First-principles data

Crystal	Symmetry	System	Functional	Remark	Result
monoclinic gallium vanadium oxide GaVO$_4$	P2/c, #13	-	HSE06	-	average volume per atom 9.6 Å^3/atom
tetragonal lithium zinc gallium sulfide LiZn$_2$GaS$_4$	I$\bar{4}$2m, #121	at 15 GPa	PBEsol	-	softest optical mode frequency at q = 0 (negative if unstable) 64.52 1/cm; ⟨ε$_∞$⟩ 5.799; n$_{avg}$ (long-wavelength limit, mean over directions) 2.408; optical anisotropy Δn (n$_e$ − n$_o$) 0.015
orthorhombic PbGe$_3$Si	Imm2, #44	under uniaxial strain of +3% in the [010] direction	r2SCAN+SOC	-	D(E) averaged from about 0.2 eV below to about 0.2 eV above E$_F$ 0.078 states/eV per atom
trigonal cesium silver rhodium chloride Cs$_2$AgRhCl$_6$	P$\bar{3}$m1, #164	biaxially strained by +2% in the (10$\bar{1}$0) plane, cell otherwise fixed	r2SCAN	-	average nearest-neighbor distance 2.659 angstrom; minimum distance from Cs to its nearest neighbors 3.614 angstrom; maximum first-shell Cs–neighbour separation r$_{max}$ 3.683 angstrom
rhombohedral barium gold silicide BaAu$_3$Si	R3m, #160	-	r2SCAN+SOC	-	enthalpy of formation -0.61 eV atom⁻¹
tetragonal silver cadmium vanadium telluride Ag$_2$CdVTe$_4$	I$\bar{4}$2m, #121	under uniaxial strain of -0.5% in the [001] direction	PBEsol+DMFT	-	max. long-lived d moment (PM state) 1.471 μB; maximum short-time (τ = 0) d-shell moment 2.260 μB; quasi-particle mass in units of the bare band mass 2.509
trigonal lutetium indium tungsten oxide LuInW$_2$O$_8$	P$\bar{3}$m1, #164	-	PET-OMat-S (machine-learned potential)	-	softest optical mode frequency at q = 0 (negative if unstable) 10.23 1/cm
SnPtSe4	Imma	-	PBEsol	doubtful: the gap is so narrow that the bands may be inverted	reciprocal of the direction-averaged inverse hole effective mass 0.481 m0
monoclinic La$_3$HF$_2$Cl$_6$	Cm, #8	-	HSE06+D3(BJ)	-	enthalpy of formation -2.88 eV atom⁻¹
rhombohedral Ga$_7$NAs$_6$	R3m, #160	-	r2SCAN	-	theoretical density 5.352 g cm⁻³; average nearest-neighbor distance 2.342 angstrom; a-axis lattice constant 3.912 angstrom; c-axis lattice parameter 66.82 angstrom; average distance from the Ga site to its first coordination shell 2.391 angstrom
rhombohedral rubidium indium oxide RbInO$_2$	R3m, #160	-	PET-OMAD-S+D3(BJ) (machine-learned potential)	-	average volume per atom 15.0 Å^3/atom
trigonal NbTaSi$_3$C$_5$	P3m1, #156	at 1.5 GPa	HISS+SOC	-	calculated E$_g$ 0.00 eV